Simulation summary

At the r²SCAN level, Na₂TiB₂O₆ [C2/m] shows a number of 3d electrons per titanium atom in filled states of 2.0, a Ti 3d-band center vs. VBM (occupied states) of -4.02 eV, a number of 2p electrons per boron atom in filled states of 1.0, a B 2p-band center vs. VBM (occupied states) of -4.81 eV, a number of 2p electrons per oxygen atom in filled states of 5.0 and an O 2p-band center vs. VBM (occupied states) of -3.07 eV. At the r²SCAN level, Ga₂PdBa₈ [C2/m] shows a number of 5p electrons per barium atom in filled states of 6.0, a band center ε_5p − E_F of occupied Ba states of -14.39 eV, a number of 4d electrons per palladium atom in filled states of 9.7, a band center ε_4d − E_F of occupied Pd states of -2.46 eV, a number of 4s electrons per gallium atom in filled states of 1.7 and a band center ε_4s − E_F of occupied Ga states of -5.36 eV. At the r²SCAN level, K4TeO5 [I4] shows a number of 3p electrons per potassium atom in filled states of 6.0, a K 3p-band center vs. VBM (occupied states) of -12.32 eV, a number of 5s electrons per tellurium atom in filled states of 0.7, a Te 5s-band center vs. VBM (occupied states) of -8.55 eV, a number of 5p electrons per tellurium atom in filled states of 1.4 and a Te 5p-band center vs. VBM (occupied states) of -4.45 eV. At the r²SCAN+rVV10 level, C₆H₁₈FeHgN₄Sb₂Se₅ [P1̄] shows a number of 2p electrons per carbon atom in filled states of 2.8, a C 2p-band center vs. VBM (occupied states) of -7.04 eV, a number of 4p electrons per selenium atom in filled states of 4.7 and a Se 4p-band center vs. VBM (occupied states) of -2.58 eV. According to r²SCAN, Ga₃PdNb₁₂ [Pmmm] has a number of 4p electrons per gallium atom in filled states of 2.3 and a band center ε_4p − E_F of occupied Ga states of -2.75 eV. At the r²SCAN level, RhVTa [Amm2] shows a number of 5d electrons per tantalum atom in filled states of 3.9, a band center ε_5d − E_F of occupied Ta states of -2.27 eV, a number of 3d electrons per vanadium atom in filled states of 3.9, a band center ε_3d − E_F of occupied V states of -1.94 eV, a number of 4d electrons per rhodium atom in filled states of 8.2 and a band center ε_4d − E_F of occupied Rh states of -3.56 eV. According to r²SCAN, Bi₂Sr₆O₁₁ [P1] has a number of 6s electrons per bismuth atom in filled states of 1.0, a Bi 6s-band center vs. VBM (occupied states) of -8.10 eV, a number of 6p electrons per bismuth atom in filled states of 1.1, a Bi 6p-band center vs. VBM (occupied states) of -3.33 eV, a number of 2p electrons per oxygen atom in filled states of 5.2 and an O 2p-band center vs. VBM (occupied states) of -1.36 eV. At the r²SCAN level, Ti₃Si [P6₃/mmc] shows a number of 3d electrons per titanium atom in filled states of 3.0, a band center ε_3d − E_F of occupied Ti states of -1.61 eV, a number of 3p electrons per silicon atom in filled states of 3.3 and a band center ε_3p − E_F of occupied Si states of -3.49 eV. At the r²SCAN level, NbFe3Ni12 [P4/mmm] shows a number of 4d electrons per niobium atom in filled states of 4.4, a band center ε_4d − E_F of occupied Nb states of -3.68 eV, a number of 3d electrons per iron atom in filled states of 6.5, a band center ε_3d − E_F of occupied Fe states of -3.88 eV, a number of 3d electrons per nickel atom in filled states of 8.8 and a band center ε_3d − E_F of occupied Ni states of -2.44 eV. At the r²SCAN level, Mo₆CaSe₄S₄ [P1] shows a number of 4d electrons per molybdenum atom in filled states of 5.2, a band center ε_4d − E_F of occupied Mo states of -2.55 eV, a number of 4p electrons per selenium atom in filled states of 4.5, a band center ε_4p − E_F of occupied Se states of -3.42 eV, a number of 3p electrons per sulfur atom in filled states of 4.6 and a band center ε_3p − E_F of occupied S states of -3.71 eV. According to r²SCAN, In₂Zn₃BaO₇ [P6₃mc] has a number of 5p electrons per barium atom in filled states of 5.9, a Ba 5p-band center vs. VBM (occupied states) of -11.60 eV, a number of 3d electrons per zinc atom in filled states of 9.9, a Zn 3d-band center vs. VBM (occupied states) of -4.45 eV, a number of 5s electrons per indium atom in filled states of 0.5 and an In 5s-band center vs. VBM (occupied states) of -5.06 eV. According to r²SCAN, AgYBaF₆ [P3̄1c] has a number of 2p electrons per fluorine atom in filled states of 5.7 and a F 2p-band center vs. VBM (occupied states) of -3.40 eV. At the r²SCAN level, GaY₄C₂S [P6̄m2] shows a number of 4d electrons per yttrium atom in filled states of 1.8, a number of 4s electrons per gallium atom in filled states of 1.4, a band center ε_4s − E_F of occupied Ga states of -5.37 eV, a number of 4p electrons per gallium atom in filled states of 2.1, a band center ε_4p − E_F of occupied Ga states of -0.99 eV and a number of 2p electrons per carbon atom in filled states of 3.4. According to r²SCAN+rVV10, ThNI [P4/nmm] has a number of 6d electrons per thorium atom in filled states of 1.9, a Th 6d-band center vs. VBM (occupied states) of -2.63 eV, a number of 5f electrons per thorium atom in filled states of 0.7, a Th 5f-band center vs. VBM (occupied states) of -1.17 eV, a number of 2p electrons per nitrogen atom in filled states of 3.8 and a N 2p-band center vs. VBM (occupied states) of -1.50 eV. At the r²SCAN level, Ba2SrWO6 [C2/m] shows a number of 5p electrons per barium atom in filled states of 5.9, a Ba 5p-band center vs. VBM (occupied states) of -10.78 eV, a number of 5d electrons per tungsten atom in filled states of 3.0, a W 5d-band center vs. VBM (occupied states) of -3.74 eV, a number of 2p electrons per oxygen atom in filled states of 5.1 and an O 2p-band center vs. VBM (occupied states) of -1.72 eV. At the r²SCAN level, ZnMo₄V₅ [P4/mmm] shows a number of 3d electrons per vanadium atom in filled states of 3.9, a band center ε_3d − E_F of occupied V states of -1.61 eV, a number of 4d electrons per molybdenum atom in filled states of 5.4, a band center ε_4d − E_F of occupied Mo states of -2.18 eV, a number of 3d electrons per zinc atom in filled states of 9.9 and a band center ε_3d − E_F of occupied Zn states of -7.16 eV. According to r²SCAN, FeMg₂Y₂ [I4/mmm] has a number of 4d electrons per yttrium atom in filled states of 2.4, a band center ε_4d − E_F of occupied Y states of -1.42 eV, a number of 3d electrons per iron atom in filled states of 6.7 and a band center ε_3d − E_F of occupied Fe states of -2.16 eV. According to r²SCAN, SrRu4As12 [Im-3] has a number of 4d electrons per ruthenium atom in filled states of 7.5, a band center ε_4d − E_F of occupied Ru states of -1.87 eV, a number of 4s electrons per arsenic atom in filled states of 1.7, a band center ε_4s − E_F of occupied As states of -10.65 eV, a number of 4p electrons per arsenic atom in filled states of 3.3 and a band center ε_4p − E_F of occupied As states of -3.11 eV. According to r²SCAN, RaInIO6 [P312] has a number of 2p electrons per oxygen atom in filled states of 5.0 and an O 2p-band center vs. VBM (occupied states) of -2.01 eV. According to r²SCAN, Ir₄FeLa₂Ge₃ [P4̄m2] has a number of 5d electrons per iridium atom in filled states of 8.1, a band center ε_5d − E_F of occupied Ir states of -3.03 eV, a number of 4s electrons per germanium atom in filled states of 1.4, a band center ε_4s − E_F of occupied Ge states of -9.52 eV, a number of 4p electrons per germanium atom in filled states of 2.8 and a band center ε_4p − E_F of occupied Ge states of -4.01 eV. According to r²SCAN, In₂PdSc₆ [P6̄2m] has a number of 3d electrons per scandium atom in filled states of 1.8, a band center ε_3d − E_F of occupied Sc states of -1.30 eV, a number of 4d electrons per palladium atom in filled states of 9.2, a band center ε_4d − E_F of occupied Pd states of -3.85 eV, a number of 5s electrons per indium atom in filled states of 1.3 and a band center ε_5s − E_F of occupied In states of -5.76 eV. At the r²SCAN level, Na₂C₃O₂ [C2/c] shows a number of 2p electrons per carbon atom in filled states of 2.6, a C 2p-band center vs. VBM (occupied states) of -2.65 eV, a number of 2p electrons per oxygen atom in filled states of 4.8 and an O 2p-band center vs. VBM (occupied states) of -2.85 eV. At the r²SCAN level, W₆V₇ [R3̄m] shows a number of 3d electrons per vanadium atom in filled states of 4.0, a band center ε_3d − E_F of occupied V states of -1.84 eV, a number of 5d electrons per tungsten atom in filled states of 4.9 and a band center ε_5d − E_F of occupied W states of -2.49 eV. According to r²SCAN+rVV10, RhPS₄ [P1̄] has a number of 4d electrons per rhodium atom in filled states of 7.9, a Rh 4d-band center vs. VBM (occupied states) of -2.42 eV, a number of 3p electrons per phosphorus atom in filled states of 2.8, a number of 3p electrons per sulfur atom in filled states of 4.4 and a S 3p-band center vs. VBM (occupied states) of -3.26 eV. At the r²SCAN level, Heusler InAg₂Li shows a number of 4d electrons per silver atom in filled states of 9.8, a band center ε_4d − E_F of occupied Ag states of -5.10 eV, a number of 5s electrons per indium atom in filled states of 1.4, a band center ε_5s − E_F of occupied In states of -5.97 eV, a number of 5p electrons per indium atom in filled states of 2.8 and a band center ε_5p − E_F of occupied In states of -2.64 eV. According to r²SCAN+U, NpK₃O₂F₅ [I4₁/a] has a number of 3p electrons per potassium atom in filled states of 6.0, a K 3p-band center vs. VBM (occupied states) of -10.91 eV, a number of 6d electrons per neptunium atom in filled states of 1.5, a Np 6d-band center vs. VBM (occupied states) of -3.46 eV, a number of 5f electrons per neptunium atom in filled states of 3.5 and a Np 5f-band center vs. VBM (occupied states) of -1.65 eV. According to r²SCAN, CoMg₄ [Ibam] has a number of 3d electrons per cobalt atom in filled states of 8.1 and a band center ε_3d − E_F of occupied Co states of -2.05 eV. According to r²SCAN+rVV10, C₁₄H₈Br₂S₂ [C2/c] has a number of 2p electrons per carbon atom in filled states of 3.0, a number of 1s electrons per hydrogen atom in filled states of 0.7, a H 1s-band center vs. VBM (occupied states) of -6.29 eV, a number of 3p electrons per sulfur atom in filled states of 4.0, a S 3p-band center vs. VBM (occupied states) of -3.21 eV and a number of 4p electrons per bromine atom in filled states of 5.1. At the r²SCAN level, Na2Ba6Nb2O9(PO4)2 [P-3m1] shows a number of 2p electrons per oxygen atom in filled states of 5.1 and an O 2p-band center vs. VBM (occupied states) of -2.34 eV. At the r²SCAN+rVV10 level, Pb₃Li₂Br₈ [C2/m] shows a number of 6s electrons per lead atom in filled states of 2.0, a Pb 6s-band center vs. VBM (occupied states) of -6.43 eV, a number of 6p electrons per lead atom in filled states of 1.4, a number of 4p electrons per bromine atom in filled states of 5.5 and a Br 4p-band center vs. VBM (occupied states) of -1.70 eV. At the r²SCAN+U level, Li₄Mn₃FeB₄O₁₂ [P1] shows a number of 2p electrons per oxygen atom in filled states of 5.1 and an O 2p-band center vs. VBM (occupied states) of -4.26 eV. According to r²SCAN, V3RhN [Pm-3m] has a number of 3d electrons per vanadium atom in filled states of 3.8, a band center ε_3d − E_F of occupied V states of -2.14 eV, a number of 4d electrons per rhodium atom in filled states of 8.3, a band center ε_4d − E_F of occupied Rh states of -2.90 eV, a number of 2p electrons per nitrogen atom in filled states of 4.1 and a band center ε_2p − E_F of occupied N states of -6.38 eV.